Computed values

We ran RPBE on the (001) surface of MoNi3 in Pmmn (slab: large) and found that its H adsorption energy (RPBE) is -0.45 eV, its N adsorption energy (RPBE) is -0.62 eV and its hydrogen adsorption energy minus nitrogen adsorption energy calculated with the RPBE functional is 0.17 eV. We ran RPBE on the (001) NbMoGe$_{2}$Sb$_{2}$ surface in Pmma and found that its H adsorption energy (RPBE) is -0.08 eV, its energy of adsorption of CH$_{3}$ (GGA-RPBE) is 0.88 eV and its ΔE_H* − ΔE_CH$_{3}$* from RPBE is -0.96 eV. We ran RPBE on the (01-12) surface of Sc4W4C7 in R3m and found that its H adsorption energy (RPBE) is -0.69 eV. We ran RPBE on a (001) slab of copper selenide Cu$_{7}$Se$_{4}$ in Cmm2 (slab: large) and found that its H adsorption energy (RPBE) is 0.02 eV, its energy of adsorption of CO (GGA-RPBE) is -0.64 eV and its ΔE_H* − ΔE_CO* from RPBE is 0.66 eV. When a (001) slab of strontium magnesium nitride SrMg$_{2}$N$_{2}$ in Pnma is calculated with RPBE, the H adsorption energy (RPBE) is -1.08 eV. When a (0001) slab of palladium beryllium phosphide Pd$_{5}$Be$_{4}$P in R-3m is calculated with RPBE, the H adsorption energy (RPBE) is -0.07 eV, the S adsorption energy (RPBE) is -0.62 eV and the hydrogen adsorption energy minus sulfur adsorption energy calculated with the RPBE functional is 0.55 eV. When the (001) surface of CeB2C2 in P4/mbm (slab: large) is calculated with RPBE, the H adsorption energy (RPBE) is -0.84 eV. When a (01-14) slab of lanthanum platinum bismuth antimonide La$_{5}$Pt$_{2}$Bi$_{3}$Sb$_{2}$ in P-3m1 is calculated with RPBE, the H adsorption energy (RPBE) is -0.60 eV. When a (111) slab of palladium selenide Pd$_{2}$Se in Pnma is calculated with RPBE, the H adsorption energy (RPBE) is -0.06 eV. When half-Heusler ScNiSb is calculated with RPBE, the H adsorption energy (RPBE) is -0.35 eV. We ran RPBE on a (001) slab of tantalum silicide Ta$_{2}$Si in I4/mcm (slab: large) and found that its H adsorption energy (RPBE) is -0.96 eV. When a (111) slab of Pd-Cd compound Pd$_{2}$Cd$_{3}$ in P4$_{1}$32 is calculated with RPBE (remark: relaxed again to a volume 9% larger than its try's), the H adsorption energy (RPBE) is -0.06 eV. We ran RPBE on a (201) slab of hafnium tantalum carbide Hf$_{3}$TaC$_{4}$ in Cmmm and found that its H adsorption energy (RPBE) is -0.07 eV. When the (001) surface of Pt10Au3Zn3 in Pmma is calculated with RPBE, the H adsorption energy (RPBE) is 0.12 eV, the S adsorption energy (RPBE) is -0.24 eV and the hydrogen adsorption energy minus sulfur adsorption energy calculated with the RPBE functional is 0.37 eV. When the (010) surface of Pd3In2P in Cmcm is calculated with RPBE, the H adsorption energy (RPBE) is -0.27 eV, the energy of adsorption of OH (GGA-RPBE) is -0.29 eV and the ΔE_H* − ΔE_OH* from RPBE is 0.02 eV. When the (2 2 1) surface of HoNi4As2 in P42/mnm is calculated with RPBE, the H adsorption energy (RPBE) is -0.57 eV, the energy of adsorption of CH$_{3}$ (GGA-RPBE) is 0.69 eV and the ΔE_H* − ΔE_CH$_{3}$* from RPBE is -1.25 eV.